With optB88-vdW, we obtain for NbWS2Se2 (P3m1) (-1.5% isotropic strain within the (0001) plane) a density of states within about 0.2 eV of the Fermi energy of 0.463 states/eV per atom.
Calculations on PtAlMo6 (Pm-3) with r2SCAN yield a density of states within about 0.2 eV of the Fermi energy of 0.554 states/eV per atom.
With rSCAN, we obtain for CuNi2Rh (Cmmm) a density of states within about 0.2 eV of the Fermi energy of 1.060 states/eV per atom, a mean Fermi velocity ⟨vF⟩ of 3.044 10⁵ m/s and a largest atomic spin magnetic moment of 0.546 μ_B.
With LDA, we obtain for ScVI6 (P-31m) a density of states within about 0.2 eV of the Fermi energy of 0.768 states/eV per atom, a spin polarisation of the electronic states near the Fermi level of 99.92 % and a largest atomic spin magnetic moment of 1.784 μ_B.
With r2SCAN, we obtain for FeZrBa2O6 (Fm-3m) (pressurized to 12 GPa) a density of states within about 0.2 eV of the Fermi energy of 0.376 states/eV per atom, a spin polarisation of the electronic states near the Fermi level of -99.99 % and a largest atomic spin magnetic moment of 1.728 μ_B.
With PW91, we obtain for Co2IrTiSi4 (Pm) a density of states within about 0.2 eV of the Fermi energy of 0.730 states/eV per atom.
Calculations on GaAg2Ba (R-3m) (+0.5% isotropic strain within the (0001) plane) with PBEsol yield a density of states within about 0.2 eV of the Fermi energy of 0.558 states/eV per atom, an energy difference ΔE with respect to the unstrained lattice of 0.453 meV per atom and a ⟨σ∥⟩ (tension positive) of 0.589 GPa.
With PBE, we obtain for CoPtFeMn (P4mm) a density of states within about 0.2 eV of the Fermi energy of 0.695 states/eV per atom and a largest atomic spin magnetic moment of 3.533 μ_B.
Calculations on GeSSe (P3m1) (uniaxial strain ε = -1% along [11-20]) with PBE+D3(BJ) yield a density of states within about 0.2 eV of the Fermi energy of 0.213 states/eV per atom, an energy difference ΔE with respect to the unstrained lattice of 0.615 meV per atom and a σ_uniaxial (tensile > 0) of -0.999 GPa.
With LDA, we obtain for Cr2NbSi6 (C222) (+1% isotropic strain within the (001) plane) a density of states within about 0.2 eV of the Fermi energy of 0.435 states/eV per atom.
With WC, we obtain for a sheet of MoReSe4 (+1.5% uniaxial strain along a shortest lattice vector) a density of states within about 0.2 eV of the Fermi energy of 0.531 states/eV per atom.
With r²SCAN+rVV10, we obtain for Hf2SSe2Te (Cm) (remark: doubtful) a density of states within about 0.2 eV of the Fermi energy of 0.047 states/eV per atom.